## Ag2Te3 in Fdd2
r²SCAN results
mean atomic volume: 31 Å^3/atom